Q: What does PET-OMat-S (machine-learned potential) give for TaSn2Se6 in P-3m1 (remark: doubtful: it includes the strain energy of another functional's geometry)?
A: The enthalpy of formation is -0.43 eV/atom.

Q: What does revTPSS give for ordered KTa0.5Nb0.5S3 in P4/mmm (remark: doubtful: it includes the strain energy of another functional's geometry)?
A: The enthalpy of formation is -0.97 eV/atom.

As measured, In2O3 (R-3c) has a formation enthalpy of -925.92 kJ/mol (α, 298 K).
Q: What does PBEsol give for rh-indium(III) oxide?
A: The enthalpy of formation is -1.66 eV/atom.

Task: estimate the PBEsol result for In3N6Sc2Y in I4mm.
Answer: enthalpy of formation -0.86 eV/atom

Q: What does LDA give for Na4CuO3 in Cc?
A: The enthalpy of formation is -1.23 eV/atom.

In experiments on SnO2 (rutile, P42/mnm), the formation enthalpy is -138.8 kcal/mol.
Task: estimate the LDA result for SnO2 in P3121.
Answer: enthalpy of formation -1.48 eV/atom

Task: estimate the MACE-MPA-0 (machine-learned potential) result for MgMnTe2 in P-4m2 (remark: not the ground state).
Answer: enthalpy of formation -0.53 eV/atom

Q: What does PBEsol give for HfO6TiZr in P3m1 (remark: doubtful: it includes the strain energy of another functional's geometry)?
A: The enthalpy of formation is -3.40 eV/atom.

Task: estimate the PW91 result for KLaSn2Te6 in P4/mmm.
Answer: enthalpy of formation -0.55 eV/atom

Q: What does vdW-DF-cx give for AuNi5Sn2 in Amm2?
A: The enthalpy of formation is -0.05 eV/atom.

Q: What does LAK give for ordered Sn0.2Si0.8C in R3m (remark: doubtful: it includes the strain energy of another functional's geometry)?
A: The enthalpy of formation is 0.05 eV/atom.

Task: estimate the LDA result for AlGaO3 in R32 (remark: doubtful: it includes the strain energy of another functional's geometry).
Answer: enthalpy of formation -2.74 eV/atom